Calculated properties

Task: estimate the HSE06 on r²SCAN geometries result for a Zn atom (bonded to 4 O; 3.72 Å from the defect) at interstitial H (charge +1; as a hydroxyl; nearest metals Zn at 2.4 Å, Zn at 2.4 Å, In at 2.7 Å, In at 2.8 Å and In at 2.8 Å) in amorphous In-Ga-Zn oxide (In:Ga:Zn = 2:1:3) (remark: such values missed their lab check; a learned potential made the glass).
Answer: QCC C_Q for Zn-67 -21.0 MHz

Q: What does transition-state theory on r²SCAN+rVV10 (no better than guessing on published processes) give for the initial uptake of tetrakis(ethylmethylamido)hafnium after the inhibitor trimethoxy(propyl)silane (100 Pa; a full layer wherever it stays) on clean W(110) vs. a-Si$_{3}$N$_{4}$ bearing 4.3 NH$_{2}$/nm² and 4.3 NH/nm² (at 10 Pa precursor) (remark: this method missed its lab check on sticking probabilities; first steps on ideal surfaces, not a film's selectivity; one patch of a glass that a learned potential made; the slab has a lower form; this approach missed its lab check on selectivity)?
A: The log10 of the uptake selectivity for W(110) over Si$_{3}$N$_{4}$ (ratio of rates) at 150 °C is -16.9.

Task: estimate the r²SCAN-D4//ωB97X-D3(BJ) result for the gas-phase dissociative ionization e⁻ + SnH2(thf) → SnH(thf) + H⁺ + 2 e⁻ (thf: tetrahydrofuran) (remark: not checked against measurements).
Answer: thermodynamic threshold (T = 0 K) 16.30 eV

Q: What does RPBE on r²SCAN+rVV10 geometries give for one Mo atom on free-standing monolayer 1T-HfS2 with two S vacancies, one in each face and as close as they can be (remark: the same calculation in r2SCAN+rVV10 missed its lab check; may not be converged)?
A: The E$_{sheet}$ + E$_{free}$ atom − E$_{sheet}$+atom at the most stable site is 3.61 eV, the saddle-point energy for permeation relative to the free atom is -2.04 eV, the energy at the global minimum site vs. adatom on the pristine sheet is -0.51 eV and the energy difference between the penetration transition state and an adatom on the pristine sheet, positive if the transition state is higher is 1.06 eV.

Task: estimate the r2SCAN result for a pair of oxygen atoms substituting for iridium in off-center positions in Ir (space group No. 225) (periodic simulation cell of 108 sites) (remark: this method missed its lab check on indium's pairs in Cu and Ag; may include binding to the vacancy beside O; the two sharing one site, which wasn't tried, may be lower; the interaction reaches far, so further shells and periodic images may matter).
Answer: binding energy of the lowest-energy configuration found (positive = attractive) 0.705 eV

Q: What does r²SCAN+rVV10 give for polar orthorhombic (Pca21) HfO2 ((001) film at +2% biaxial strain)?
A: The mean Hf charge state from Bader partitioning, positive for electron loss is 2.74 e and the mean O charge state from Bader partitioning, positive for electron loss is -1.37 e.

Q: What does TASK on r²SCAN geometries give for the (10$\bar{1}$0) IDB* in GaP (space group No. 186) (image separation of 30 Å) (remark: not checked against measurements)?
A: The computed bandgap of the fault-free crystal is 2.324 eV.

Task: estimate the transition-state theory on r²SCAN+rVV10 (no better than guessing on published processes) result for the initial uptake of tetrakis(ethylmethylamido)hafnium after the inhibitor bis(dimethylamino)dimethylsilane (100 Pa; a full layer wherever it stays) on clean Cu(111) surface versus an a-SiO$_{2}$ surface with 4.1 OH groups per nm² (at 10 Pa precursor) (remark: this method missed its lab check on sticking probabilities; first steps on ideal surfaces, not a film's selectivity; one patch of a glass that a learned potential made; the slab has a lower form; this approach missed its lab check on selectivity; uptake on Cu(111) may be too high; uptake on SiO2 is rough).
Answer: log10 of the uptake selectivity for Cu(111) over SiO$_{2}$ (ratio of rates) at 150 °C 13.4, log10 of the uptake selectivity for Cu(111) over SiO$_{2}$ (ratio of rates) at 250 °C 13.1 and log10 of the uptake selectivity for Cu(111) over SiO$_{2}$ (ratio of rates) at 350 °C 12.9

Q: What does optB88-vdW//PBE0-D3(BJ) give for the gas-phase reaction CH2CHC(O)CHCHCCH → CHCCHCHCO + CH2CH (remark: not checked against measurements)?
A: The reaction enthalpy Δ$_{r}$H at T = 298 K is 341.2 kJ/mol.

Task: estimate the r²SCAN+rVV10 result for the reaction O-H* + MoCl5 → O-MoCl4* + HCl at a full inhibitor layer of acetylacetone (enol) (bound by Hacac + OH* → C5H7O2* + H2O; 3.0 per nm²) on hydroxylated monoclinic ZrO2(-111), with 4.5 bridging OH per nm² (1.33 nm² cell) (remark: not checked against measurements).
Answer: reaction energy between isolated reactants and isolated products 0.08 eV

Task: estimate the harmonic transition-state theory on RPBE//rev-vdW-DF2 result for C$_{2}$H$_{2}$(ads) → 2 CH(ads) on Cu(111) (remark: the saddle has no imaginary mode on a rigid slab).
Answer: log10 k$_{fwd}$ (s⁻¹) at 200 °C -9.0, log10 k$_{fwd}$ (s⁻¹) at 300 °C -5.1, log10 k$_{fwd}$ (s⁻¹) at 400 °C -2.4, 300 °C reverse rate constant per site at unit coverages, log10(k/s⁻¹) 10.2 and log10 of the reactive sticking coefficient at 300 °C -15.6

Q: What does r2SCAN give for an O atom (bonded to 2 In and 1 Ga; 3.73 Å from the defect) at an O vacancy holding one H (charge -1; as H on metal; the missing O was bonded to 3 In and 1 Ga; nearest metals Ga at 1.4 Å, In at 2.0 Å, In at 2.5 Å, In at 3.6 Å and Ga at 3.9 Å) in amorphous In-Ga-Zn oxide (In:Ga:Zn = 3:1:1) (remark: not checked against measurements; a learned potential made the glass; metals trap two of the electrons, and in HSE06 such forms are almost never as stable as charge +1; without the cell's charged background, about 0.2 eV higher per unit of positive charge; with the core hole its sign may differ)?
A: The O 1s XPS binding energy shift (initial-state approximation) referenced to the mean of all O sites in the defect-free film is 0.02 eV and the O 1s binding energy shift in the initial-state approximation, relative to the same atom without the defect is 0.06 eV.